First-principles data

- a-InGaZnO4 model prepared by cooling at 3 K/ps, Ga atom (bonded to 4 O; 2.63 Å from the defect) at an O vacancy holding one H (charge +1; as H on metal; the missing O was bonded to 2 Ga and 2 Zn; nearest metals Zn at 1.6 Å, Zn at 2.2 Å, Ga at 2.3 Å, Ga at 2.6 Å and Ga at 3.5 Å): DFT-r2SCAN (remark: not checked against measurements; a learned potential made the glass; without the cell's charged background, about 0.2 eV higher per unit of positive charge; with the core hole its sign may differ) Ga 1s binding energy shift in the initial-state approximation, relative to the Ga mean in the pristine film 0.11 eV, initial-state chemical shift of the Ga 1s XPS binding energy from the same atom's defect-free value 0.08 eV
- monoclinic HfO2, Ni incorporated on the Hf sublattice, charge +1, spin 1/2, about C1 symmetry, nucleus: Ni with 6 O at 1.84 to 2.06 Å, part of the defect, 1.95 Å from the atom with the most spin: r2SCAN on HSE06 geometries (remark: not checked against measurements; a lower, rearranged state exists; the ground state is unsure; the sign means little, as η is near 1) ⁶¹Ni quadrupole coupling constant -11.4 MHz
- first intermediate in the aqueous cleavage of the Si-O bond of Si(OH)3-OZr(OH)3 (a cluster model of a silicate of Zr) by HF with H3O⁺, 3 further explicit waters, etchant at 1 mol/L, its parts already together, associative path; at this point: adduct: ωB97M-V/SMD//B3LYP-D4 Wiberg bond index (WBI) for the Si-O bond to the departing group 0.57, IAO partial charge of the central Si 1.90 e, IAO-derived partial atomic charge on the O being displaced -0.87 e, WBI(Si–F, new bond) 0.48
- perovskite-phase SrTiO3 with La occupying 1 of the Sr sites and Al occupying 1 of the Ti sites in 4 formula units, lowest arrangement found, (001) film at 0% biaxial strain, space group P1, pseudocubic axes a ≤ b: PBEsol on r2SCAN+rVV10 geometries (remark: not checked against measurements; for one orientation of the dopants) mean Z*_aa(O) -2.90 e, mean Born effective charge Z*_bb of O -2.97 e, mean O Born charge Z* parallel to the c axis -2.97 e
- WO2F3(OH)²⁻ (aq), distorted octahedral, singlet: ωB97M-V/SMD//B3LYP-D4 with no outer waters highest occupied molecular orbital (HOMO) energy -10.032 eV, lowest unoccupied molecular orbital (LUMO) energy (state may be diffuse) 1.080 eV, gas-to-solution transfer energy (continuum solvent model) -878.4 kJ/mol, dipole moment (origin at the center of mass) 2.39 D
- HI(a) → H(a) + I(a) on the (0001) face of ruthenium precovered with iodine at 5.9 atoms/nm², 1.02 nm² cell: rev-vdW-DF2 (remark: this method missed its lab check on clean surfaces' barriers; any barrier to entering the layer is left out; the saddle is mainly another motion than the bond's breaking) transition-state energy relative to the gas-phase reactant -0.55 eV
- wurtzite AlN [P63mc], interstitial H next to interstitial N, charge 0, C1 symmetry, local vibrational mode: the highest of 4, mainly a stretch of N-H: DFT-r2SCAN single-mode anharmonic fundamental ν_01 3117 cm-1, anharmonic first-overtone frequency 6058 cm-1, anharmonically corrected fundamental band position after H-to-D exchange 2308 cm-1, anharmonicity-corrected H/D isotopic wavenumber ratio 1.350, (ν_anh − ν_harm)/ν_harm -5.3 %
- surface reaction Si3H8_ads → SiH3SiHSiH3_ads + H_ads on NiSi(010) terminated by both Ni and Si atoms (axis convention b < a < c): r2SCAN+rVV10//rev-vdW-DF2 (remark: the same calculation in rev-vdW-DF2 missed its lab check; further bonds break past the saddle) transition-state energy relative to the gas-phase reactant -1.66 eV
- reaction HF + Si(OH)2(NH2)(N(SiH3)2) → SiF(OH)2(NH2) + SiH3(NHSiH3) in aqueous solution, undissociated molecules at 1 mol/L in pure water, no explicit solvent: ωB97M-V/C-PCM//B3LYP-D4 (remark: checked against only a few measurements) reaction free energy at 25 °C -78.0 kJ/mol
- crystalline Si3Ge (P-4m2) with 3.8×10²⁰ cm⁻³ of As impurities at 3.12% Ge-site occupancy, ordered alloy, periodic array of neutral dopants, at the undoped r2SCAN lattice, no spin-orbit coupling: LAK on r2SCAN geometries (remark: the same calculation in HSE06 missed its lab check; the sampled k-points may miss some valleys) Fermi level position above the VBM 1.135 eV, optical effective mass of the conduction electrons 0.438 mₑ, unscreened Drude plasma energy 1.09 eV
- Ga/Ta co-substituted rutile TiO2 (2 Ga and 2 Ta per 8 f.u., each replacing one Ti), lowest arrangement found, stress-free, space group Cm, the ideal rutile cell's axes a ≤ b, single domain at 0 K and fixed strain: DFT-PBEsol (remark: the same calculation in r2SCAN+rVV10 missed its lab check; a very soft mode makes the permittivity uncertain along one axis; functionals disagree on whether it's polar; the cell is polar, so this may be a frozen ferroelectric's response; undoped rutile TiO2 comes out much too soft) static relative permittivity ε_r (lowest principal value) 76.4, median eigenvalue of the static permittivity tensor ε_s 89.6, largest principal static dielectric constant 362
- H-passivated Si(001)-2×1, except at the reaction site, with a single subsurface P atom just below that site, reaction Si2H6(g) → SiH3* + SiH3* (dissociative adsorption) at the two atoms of one dimer (bare Si and bare Si), 2.36 nm² cell: r2SCAN+rVV10 ZPE correction to the adsorption energy of the unreacted adsorbed state 0.03 eV, change in zero-point energy from the separated reactants to the product 0.05 eV
- amorphous SiO2 surface bearing 4.1 OH groups per nm², bis(cyclopentadienyl)ruthenium adsorbed on a full inhibitor layer of (dimethylamino)trimethylsilane (bound by SiMe3(NMe2) + H* → SiC3H9* + C2H7N; 2.8 per nm²), 1.45 nm² cell: transition-state theory on optB88-vdW//r2SCAN+rVV10 (remark: not checked against measurements; one patch of a glass that a learned potential made; the slab has a lower form; with estimated vibrations) Arrhenius activation energy for molecular desorption (250 °C) 0.60 eV, log10 of the rate coefficient for molecular desorption in s⁻¹ at 150 °C 9.1, log10 of the rate coefficient for molecular desorption in s⁻¹ at 250 °C 10.5, log10 of the rate coefficient for molecular desorption in s⁻¹ at 350 °C 11.4
- gaseous GaMe2(SiCl3), name: dimethyl(trichlorosilyl)gallium: r2SCAN-D4//ωB97X-D3(BJ) (remark: not checked against measurements) first vertical ionization energy 8.97 eV, adiabatic ionisation potential (AIP) 8.22 eV, vertical first electron affinity 0.61 eV, EA_ad 1.19 eV, vertical electron detachment energy of the anion 2.00 eV
- extra H atom at an interstitial site near the amorphous Al2O3/amorphous In3GaZn2O8 interface, 0.2 Å into the amorphous Al2O3 from interface 2, bonded to 1 O at charge +1, bonded to 1 Ga at charge -1: HISS (remark: one site in one model; one charge is only metastable; the H stays a proton, with its electrons on the stack's own atoms; its depth differs with its charge; the same calculation in HSE06 missed its lab check) +1/0 CTL referenced to the VBM of amorphous In3GaZn2O8 5.27 eV
- zinc-blende-type AlN alloyed with Sc at a cation fraction of 66.7%, stress-free, one quasi-random Sc32Al16N48 cell: r2SCAN+rVV10 cell volume normalised by the number of cation sites 25.91 Å3
- Ir(cyclo-CCHCHCHCH)(C2H4)2* → Ir(C2H4)2* + cyclo-CCHCHCHCH* on Ir(211): RPBE//rev-vdW-DF2 (remark: the barrier may be too low, as DFT didn't follow the whole path) energy barrier for the surface reaction from the adsorbed initial state 0.70 eV
- cubic ZrAl3 [Pm-3m], Zr vacancy defect: RPBE (remark: the same calculation in r2SCAN missed its lab check on diffusion in compounds) E_f,eff (300 °C, stoichiometric composition) 0.59 eV
- am-Ga2O3, O atom (bonded to 3 Ga at 1.84 to 1.89 Å), defect-free, quenched sample 3: HSE06 on r2SCAN geometries (remark: such values missed their lab check; a learned potential made the glass) ¹⁷O quadrupolar coupling constant C_Q 4.97 MHz
- amorphous mixed oxide of indium, gallium and zinc in the atomic proportions 5:1:6, In atom (bonded to 6 O; 3.72 Å from the defect) at an O vacancy (charge 0; the missing O was bonded to 1 In, 1 Ga and 1 Zn; nearest metals Ga at 1.5 Å, Zn at 1.7 Å, In at 2.4 Å, Zn at 3.2 Å and In at 3.7 Å): LAK on r2SCAN geometries (remark: such values missed their lab check, which had only other elements; a learned potential made the glass; the sign means little, as η is near 1) ¹¹⁵In NQCC (C_Q) 203 MHz
- intermediate in the formation of Ta(NH2NH)Cl4 and HCl from TaCl5 and N2H4 by vapor-phase protonolysis, singlet, whose only reacting bonds are the old H-N and the new Ta-N: r2SCAN-D4//ωB97X-D3(BJ) (remark: not checked against measurements) ΔH(298 K) relative to separated reactants -34.3 kJ/mol
- Ta(NMe2)5 adsorbed on bare W(110), coverage 0.88 per nm², intact: rev-vdW-DF2 (remark: the same calculation in r2SCAN+rVV10 missed its lab check; partly dissociated, with a bond stretched by over 18%; at best metastable, as a reacted form is lower in r2SCAN+rVV10) adsorbate binding energy E_b (more negative = stronger binding) -2.12 eV
- gas-phase dissociative ionization e⁻ + MoO(NMe2) → MoO⁺ + NMe2 + 2 e⁻: B2GP-PLYP-D3(BJ)//ωB97X-D3(BJ) (remark: not checked against measurements; a ground state's spin is unsure) thermodynamic threshold energy at 0 K 11.17 eV
- electron-attachment-induced fragmentation of vapor-phase IrFCl3 into IrFCl2⁻ and neutral Cl: PBE0-D3(BJ)//ωB97X-D3(BJ) (remark: not checked against measurements) thermodynamic threshold energy at 0 K -0.63 eV
- ordered inverse spinel SnZn2O4 [P4122], Sb incorporated on the Zn sublattice, on the 4c site with 4 O neighbours at a mean 1.99 Å: r2SCAN with HSE06 band edges (remark: a further charge may be stable) most positive stable charge state 3 e, lowest charge state that is stable 0.00 e
- clean α-Al2O3(0001), surface Al atom (bonded to 6 O; 0.7 Å below the adsorbate-free surface's top heavy atom) beside reacted SiH3Cl (split into SiH3 (on O) and Cl (on Al)), coverage 0.73 per nm²: PBEsol ΔSCF on r2SCAN+rVV10 geometries (remark: its lab check passed, but had no case like this; other products may be lower) binding energy offset of the aluminum 2p3/2 photoemission peak from the substrate's own peak 0.07 eV
- Si40O40N18C10H14 model of amorphous SiOCN with 11 at.% hydrogen, reaction Si-N + H2O → Si-OH + H-N of one molecule with one Si-N bond, at one 1.72 Å bond picked as typical, with the attacked Si bonded to 2 O and 2 N, and the leaving N to 3 Si at angles of 122° and 127° to the bond, at the transition state: r2SCAN+rVV10 (remark: the glass is a bond-switching model; the attacked bond doesn't fully break) partial-Hessian imaginary frequency (remaining host atoms fixed) 980 cm-1, r(Si_attacked–N_leaving) 1.87 Å, distance between the attacked Si and the O of the molecule 1.91 Å, distance between the attacking molecule's oxygen and the transferring hydrogen 1.34 Å, N···H distance (leaving atom to transferred atom) 1.21 Å
- SiHBr2_ads → SiBr2_ads + H_ads on silicon-terminated TiSi2(111) with the C54 structure: RPBE//rev-vdW-DF2 (remark: not checked against measurements) ΔE_r (each adsorbed species calculated separately) -0.06 eV
- gas-phase reaction SiH3(NEtMe) → SiH2(NEtMe) + H: ωB97M-V//PBE0-D3(BJ) bond strength as the dissociation enthalpy at T = 298 K 374.4 kJ/mol, Δ_rG (298 K, 1 bar) 340 kJ/mol, Δ_rG (500 K, 1 bar) 316 kJ/mol, Δ_rG (700 K, 1 bar) 290 kJ/mol
- a-Si3N4 surface bearing 4.3 NH2 groups and 4.3 NH groups per nm², reaction N-H* + Ru(dmpd)2 → N-Ru(dmpd)* + Hdmpd (Ru(dmpd)2 = bis(2,4-dimethylpentadienyl)ruthenium) at a full inhibitor layer of acetic acid (bound by AcOH + NH2* → C2H3O2* + NH3; 4.3 per nm²), less one molecule per cell,, 1.16 nm² cell, gas at 10 Pa: transition-state theory on optB88-vdW//r2SCAN+rVV10 (remark: not checked against measurements; a spectator ligand has slipped on or left its metal; its edge-sharing tetrahedra may be unusually reactive; one patch of a glass that a learned potential made; the slab has a lower form; with estimated vibrations) Arrhenius E_a of the reaction from the adsorbed state at 250 °C 2.88 eV, log10(k/s⁻¹) from the adsorbed state at 250 °C -14.9, decadic logarithm of the reverse reaction rate constant, k in s⁻¹, at 250 °C 3.2, log10 of the reactive uptake coefficient at 250 °C -24.5
- gas-phase dissociative electron attachment e⁻ + Ti(OiPr) → Ti + OiPr⁻: B2GP-PLYP-D3(BJ)//ωB97X-D3(BJ) (remark: not checked against measurements; a ground state's spin is unsure) thermodynamic threshold energy at 0 K 2.16 eV
- hexagonal NbSi2 [P6222], off-center Cl on Nb's site: DFT-r2SCAN relaxation volume in a 243-site supercell 8.3 Å3, d_min(defect–Si) 2.24 Å, Cl defect-atom offset from the site center, Δr 0.99 Å, Q_Bader(Cl), defect atom -0.89 e